Simulation summary

Compound	System	Functional	Remark	Adsorption-induced vacuum level shift ΔE_vac (relative to the surface without adsorbate) [eV]
α-cristobalite SiO2(101) with 4.9 single silanols per nm²	intact adsorbed HCOOH, coverage 0.61 per nm²	r²SCAN on r²SCAN+rVV10 geometries	-	-0.19
pristine α-Al2O3(0001)	intact adsorbed hexafluorobutadiene, coverage 0.73 per nm²	r²SCAN on r²SCAN+rVV10 geometries	-	0.85
NH2/H-terminated Si(100)-(2×1) (one of each per dimer, all NH2 on the same side of the dimer row)	reacted HBr (split into Br (with no bond to the surface) and H (on N)), coverage 0.85 per nm²	r²SCAN on r²SCAN+rVV10 geometries	other products may be lower	0.80